Compound	Symmetry	Theory	ΔE_f [eV atom⁻¹]
Pd12AlCd3	Im-3m	PET-OMat-S (machine-learned potential)	-0.33